Computed values

- RbCu4S3 (P4/mmm): DFT (r2SCAN) relative excess of N(E) just below EF over N(E) just above 41.7 %, electronic density of states N(E) just above or just below EF, whichever is smaller 0.32 per eV per atom